DFT results

N substituting for one Si atom at a depth of 5.3 Å in Si-terminated ZrSi<sub>2</sub>(021), axes c < a < b / RPBE on rescaled rev-vdW-DF2 geometries (remark: the same calculation in rev-vdW-DF2 missed its lab check on pure metals) / substitution energy (N taken from gaseous NH3 minus 3/2 H2, Si returned to solid Si): 3.29 eV
cyclo[C(CH2CH3)CH2CHCHCHCH] adsorbed on Ru(0001) / rev-vdW-DF2 / shortest bond from adsorbate C to surface Ru: 2.13 Å / longest C-C bond length within the adsorbate: 1.52 Å